Calculated properties

Calculations on HF/H3PO4-induced Si–O scission in Si(OH)F2-OSiH3 (a cluster mimicking SiO2) in aqueous medium (associative reaction path, 1 M etchant as a preformed complex, 3 added explicit waters) with ωB97M-V/SMD//B3LYP-D4 (remark: this method missed its lab check) yield a ZPE correction to the activation free energy at 25 °C of 9.4 kJ mol⁻¹ and a finite-temperature enthalpy correction to the Gibbs free energy barrier (without ZPVE) at 25 °C of -4.8 kJ mol⁻¹.